Simulation summary

We ran PBEsol on anatase-structured TiO₂ ((101) film at +2% biaxial strain, space group C2/m, the ideal anatase cell's axes, single domain at 0 K and fixed strain) (remark: the same calculation in r2SCAN+rVV10 missed its lab check) and found that its large-signal out-of-plane permittivity over ±1 MV/cm is 49.4, its out-of-plane polarization change ΔP⊥ under an applied field of 1 MV/cm is 4.28 μC cm⁻² and its stored energy density at an out-of-plane field of 1 MV/cm is 2.13 J/cm³.

When perovskite SrTiO₃ with 1 V_Ti + 2 V_O per 8 f.u. (lowest arrangement found, stress-free, space group P1, pseudocubic axes a ≤ b ≤ c, single domain at 0 K and fixed strain) is calculated with LDA (remark: the same calculation in r2SCAN+rVV10 missed its lab check; the cell is polar, so this may be a frozen ferroelectric's response; omits the quantum motion that keeps real SrTiO3 non-polar), the a-axis large-signal dielectric constant κ for a ±1 MV/cm field swing is 85.1, the induced polarization along the a axis at 1 MV/cm for the stiffer field polarity is 7.14 μC cm⁻², the volumetric energy density on charging to 1 MV cm⁻¹ in the dielectrically stiffer sense along a is 3.39 J/cm³, the induced polarization along the a axis at 1 MV/cm for the softer field polarity is 7.75 μC cm⁻² and the energy storage density (ESD) at 1 MV/cm in the softer of the ±a directions is 3.76 J/cm³.

We ran PBEsol on La/Al co-substituted Sr₂TiO₄ (Ruddlesden-Popper phase, 2 La replacing Sr and 2 Al replacing Ti in 4 f.u.) (lowest arrangement found, stress-free, space group Pmma, the ideal Ruddlesden-Popper cell's axes a ≤ b, single domain at 0 K and fixed strain) (remark: the same calculation in r2SCAN+rVV10 missed its lab check) and found that its large-signal εr (E ∥ b, ±1 MV/cm) is 33.8, its field-induced polarization along b at 1 MV/cm is 2.90 μC cm⁻² and its b-axis energy storage density (ESD) at 1 MV/cm is 1.44 J/cm³.

We ran LDA on a rutile TiO₂/SiO₂ (001) superlattice (1 and 1 cation planes in turn, stress-free, space group Cmmm, the ideal rutile cell's axes a ≤ b, single domain at 0 K and fixed strain) (remark: the same calculation in r2SCAN+rVV10 missed its lab check; undoped rutile TiO2 comes out much too soft) and found that its effective dielectric permittivity across the layers for a field swing of ±1 MV/cm is 146, its out-of-plane polarisation induced by a field of 1 MV/cm is 12.82 μC cm⁻² and its Wst (1 MV/cm, E ⊥ layers) is 5.42 J/cm³.

We ran LDA on (Sc + F)-doped rutile TiO₂ (16-f.u. cell, 1 Ti replaced with Sc, 1 O replaced with F) (lowest arrangement found, stress-free, space group Cm, the ideal rutile cell's axes a ≤ b, single domain at 0 K and fixed strain) (remark: the same calculation in r2SCAN+rVV10 missed its lab check; functionals disagree on how polar it is; the cell is polar, so this may be a frozen ferroelectric's response; undoped rutile TiO2 comes out much too soft) and found that its secant permittivity along c between ±1 MV/cm is 243, its induced dipole moment per unit volume at 1 MV/cm along +c or −c, whichever is dielectrically stiffer is 20.74 μC cm⁻², its Wst at 1 MV/cm (along c, stiffer sense) is 8.82 J/cm³, its induced polarization P_ind at E = 1 MV/cm (along c, softer polarity) is 22.15 μC cm⁻² and its U_stored (E = 1 MV/cm, E ∥ c, softer polarity) is 9.39 J/cm³.

When the perovskite modification of SrTiO₃ ((110) film clamped to the lattice of CaRuO3, space group Imm2, pseudocubic axes a ≤ b, single domain at 0 K and fixed strain) is calculated with PBEsol (remark: the same calculation in r2SCAN+rVV10 missed its lab check; functionals disagree on whether it's polar; seems to include a switch that may be irreversible; the cell is polar, so this may be a frozen ferroelectric's response; omits the quantum motion that keeps real SrTiO3 non-polar), the large-signal out-of-plane permittivity over ±1 MV/cm is 268, the polarisation response to a 1 MV/cm field normal to the film, in the less polarisable sense is 11.82 μC cm⁻² and the ESD (1 MV/cm, field normal to film, stiffer sense) is 4.70 J/cm³.